First-principles data

formula	space group	system	functional	result
TaAu	P4/mmm	-	r²SCAN+D3(BJ)	volume per atom 17 Å³/atom
Ta2CrB2	P4/mbm	Ti substituting for Cr, 1 in 6	PBEsol	substitution energy 0.1 eV